{"compound": "geikielite (MgTiO3)", "space_group": "R-3", "method": "r²SCAN", "exothermicity of the reaction with ice [eV per molecule]": 0.01}
{"compound": "anatase-type ZrO2", "method": "r²SCAN", "exothermicity of the reaction with ice [eV per molecule]": 0.00}
{"compound": "VAlO4", "space_group": "No. 2", "method": "r²SCAN", "exothermicity of the reaction with ice [eV per molecule]": 0.10}
{"compound": "TiAlO3", "space_group": "No. 155", "method": "r²SCAN", "remark": "the crystal is unstable", "exothermicity of the reaction with ice [eV per molecule]": 2.65}
{"compound": "scheelite-type ZrGeO4", "method": "r²SCAN", "exothermicity of the reaction with ice [eV per molecule]": 0.00}
{"compound": "YNb3O6", "space_group": "P-62m", "method": "r²SCAN", "exothermicity of the reaction with ice [eV per molecule]": 0.73}